r²SCAN predicts that Ge2 La4 Te1 [I-42d] has a shear modulus μ of 27.1 GPa, a tensile modulus of 68.2 GPa, a Poisson's coefficient ν of 0.26, a ρ_calc of 6.44 g/cc, a bulk modulus B of 47.2 GPa and a universal anisotropy index A^U of 0.19.
r²SCAN gives Y1 Zn3 [Cmcm] a R(450 nm) of 53 %, a R(550 nm) of 54 %, a R(633 nm) of 55 % and a R(650 nm) of 56 %.
r2SCAN+rVV10 shifted to the HSE06 gap predicts that Cs3 Te3 Ti1 [C2/m] has a computed optical absorption onset relative to E_g of 0.13 eV, a lowest photon energy with direct absorption coefficient α_dir ≥ 10 μm⁻¹ of 3.20 eV, an absorption coefficient at 589 nm from direct transitions of 2.7 per μm and a η_max of an ideal 0.5 μm thick solar cell (direct transitions only) of 18.9 %.
r2SCAN shifted to the HSE06 gap predicts that UOS [P213] has a long-wavelength limit of the optical refractive index n_∞ of 2.63, a high-frequency dielectric constant of 6.92, a n at 589 nm of 3.00, a lowest photon energy with direct absorption coefficient α_dir ≥ 1 μm⁻¹ of 2.35 eV, a computed optical absorption onset relative to E_g of 0.00 eV and a lowest photon energy with direct absorption coefficient α_dir ≥ 10 μm⁻¹ of 2.44 eV.